DFT results

hydroxyl-terminated wurtzite ZnO(0001) with bridging OH at a surface density of 5.6 nm⁻², surface O atom (bonded to Zn, and to Si of the adsorbate; accepting an H bond from O; 0.6 Å above the adsorbate-free surface's top heavy atom) beside reacted SiHCl3 (split into Cl2HSi (on O) and Cl (on Zn)), at a coverage of 0.92/nm² / r2SCAN ΔSCF on r2SCAN+rVV10 geometries (remark: its lab check passed, but had no case like this; the slab has an unscreened polarization field; other products may be lower) / final-state (screening) contribution to the O 1s binding energy shift from the substrate line 0.93 eV